The band of the Si-O stretch of OH bonded to Hf and Si (one mode per cell) at the reacting site after the step O-HfBr3* + H2O → O-HfBr2(OH)* + HBr (earlier: HfBr4 binds at O-H and loses Br as HBr) on α-cristobalite SiO2(101) surface with 4.9 single silanol groups per nm² (1.6 nm² cell) was studied in r2SCAN+rVV10 (remark: not checked against measurements; the product may have lower forms), where its absolute IR intensity A per cell (E-field perpendicular to the surface) equals 29 km/mol.